DFT results

Within a mean-field microkinetic model on optB88-vdW//rev-vdW-DF2 (worse than guessing on published processes), Mo thermal ALD on Mo(110) with Mo(C6H6)(CO)3 as the precursor and H2 as the co-reactant (doses: 10 Pa for 2 s then 100 Pa for 10 s, with 5 s purges) (remark: this model missed its lab check; the model has no sink for the precursor's carbon, so any that stays limits growth; unlimited, CVD-like growth from an endless supply of gas, with solid C favoured; the precursor alone deposits more if its residues can form a compound) is found to have a net Mo atom uptake per ALD cycle at 300 °C of 0.21 atoms/nm².